Calculated properties

At the HSE level, SnPbGe4 (space group Cm) shows a theoretical electronic band gap of 0.00 eV.
According to HSE, Ba2AgAuO4 (space group #12) (keeping the Sr2AgAuO4 lattice) has a theoretical electronic band gap of 2.65 eV.
According to HSE12, ordered Sn0.5Si0.5O2 (space group #82) has a theoretical electronic band gap of 5.77 eV.
According to mBEEF, Ta3MoSi2 (space group #65) has a theoretical electronic band gap of 0.00 eV.
At the HSE06+D3(BJ) level, TiSn2Se6 (space group #12) (keeping the HfSn2Se6 lattice) shows a theoretical electronic band gap of 0.51 eV.
At the HSEsol level, MgAg2SiSe4 (space group Pmn21) shows a theoretical electronic band gap of 1.86 eV.
According to r²SCAN+D3(BJ)-ATM, AgNCO (space group P21/m) (-4.5% uniaxial strain along [100]) has a theoretical electronic band gap of 3.33 eV.
At the HSE level, LiPbN (space group P63mc) shows a theoretical electronic band gap of 1.70 eV.
At the r²SCAN+SOC level, LaNbS4 (space group #13) shows a theoretical electronic band gap of 1.19 eV.
According to HSE, Ag2ZnGeS3Te (space group Cm) (on the lattice of Ag2ZnSnS3Te) has a theoretical electronic band gap of 0.98 eV.
At the DD-RSH-CAM level, rhombohedral Ba2BiSbO6 (+2% equibiaxial strain in (0001)) shows a theoretical electronic band gap of 3.64 eV.
At the r²SCAN level, CuMnAs (space group #129) (-3% biaxial (001) strain at constant perpendicular cell length) (remark: not the ground state; doubtful: it relaxed to a cell whose proportions differ from the given one's by over 8%) shows a theoretical electronic band gap of 0.00 eV.
According to r²SCAN+rVV10, ZrTi3N4O2 (space group Cm) has a theoretical electronic band gap of 0.67 eV.
According to HSE, V2Cu3Zn (space group #123) has a theoretical electronic band gap of 0.00 eV.
According to GGA-PBEsol, Al2Te5 (space group #87) has a theoretical electronic band gap of 1.22 eV.
According to GGA-PBEsol, ZrSeTe (space group #216) has a theoretical electronic band gap of 0.00 eV.
At the HSE12s level, PdAu (space group #12) shows a theoretical electronic band gap of 0.00 eV.
According to r²SCAN50, In5NP2As2 (space group #160) has a theoretical electronic band gap of 1.44 eV.
According to evGW0@PBEsol, BaScSiF (space group #129) (-1.5% equibiaxial strain in (100)) has a theoretical electronic band gap of 1.79 eV.
At the HSE level, ordered Cd0.25Hg0.75Te (space group #25) shows a theoretical electronic band gap of 0.25 eV.
According to HSE, Mo2PtS6 (space group C2/m) has a theoretical electronic band gap of 0.00 eV.
At the CAM-B3LYP+SOC level, Ag2HgSnSTe3 (space group #8) (external pressure of 4 GPa) shows a theoretical electronic band gap of 2.71 eV.
At the HSE level, CaCdAl8O14 (space group C2) shows a theoretical electronic band gap of 5.17 eV.
In experiments on Nb2O5 (phase not stated), the band gap is 3.4 eV (n-type). At the HSE level, R-Nb2O5 (space group #12) ([010], [001] shear strain component = +3.6%) shows a theoretical electronic band gap of 3.71 eV.